First-principles data

monoclinic intermetallic Fe2Co5NiPd4 in Cm, no. 8 by PET-OMat-S (machine-learned potential) => compression modulus 143 GPa
orthorhombic intermetallic Ir3Rh3TiAl in Fmmm, no. 69 by PET-OMAD-S (machine-learned potential) => compression modulus 263 GPa
hexagonal Hf3GeN2 in P6_3/mmc, no. 194 by MACE-MPA-0 (machine-learned potential) => compression modulus 194 GPa
orthorhombic SrCaIrPtSn4 in Amm2, no. 38 by SevenNet-l3i5 (machine-learned potential) => compression modulus 59 GPa